[r2SCAN+D3(BJ)] GaAl2SbAs2 (space group No. 119), at p = 4 GPa: hole effective mass (harmonic mean over directions) = 0.216 m_0
[PBE] SnGeO2Se2 (space group Cmmm): density = 5.907 g/cm^3, average nearest-neighbor distance = 2.191 Å, length of lattice vector a = 6.504 Å, cell parameter along the b axis = 9.114 Å, lattice constant c = 3.616 Å, average distance from the Se site to its 3 nearest neighbors = 2.616 Å
[TPSS] perovskite-type Mn4C, -3% (111) biaxial strain, out-of-plane dimension fixed (remark: doubtful): magnetic moment per atom = 0.10 μB per atom
[PBE] KMgP (space group No. 129): static dielectric constant κ = 11.7
[PBEsol] LuReNiAl (space group No. 216), +2.4% biaxial strain parallel to (001): atomic volume = 15.7 Å³/atom
[PBE] SnGeO4 (space group Cmmm), +1.5% uniaxial strain along [010] (remark: doubtful): ⟨ε∞⟩ = 4.936
[PBEsol] GaAlN2 (space group P3m1) (remark: without LO-TO splitting): highest Γ-point phonon frequency = 699 cm-1
[SevenNet-l3i5+D3(BJ) (machine-learned potential)] Sc5YN6 (space group No. 10) (remark: without LO-TO splitting): highest Γ-point phonon frequency = 659 cm-1